A free-standing 2D crystal of ZrSSe (biaxial strain ε∥ = +1%) was studied in DFT (PBEsol), where its mean nearest-neighbour distance equals 2.597 angstrom, its height difference Δz between the highest and lowest atoms equals 2.991 angstrom, its shortest Se–neighbor distance in the first coordination shell equals 2.691 angstrom and its longest Se–neighbour distance in the first coordination sphere equals 2.691 angstrom. Within DFT (PBE), Si6GeSn5 (#156) (-3% equibiaxial strain in (0001), other strain components zero) is found to have a mean nearest-neighbour distance of 2.463 angstrom, a shortest Sn–neighbor distance in the first coordination shell of 2.546 angstrom and a longest Sn–neighbour distance in the first coordination sphere of 2.826 angstrom.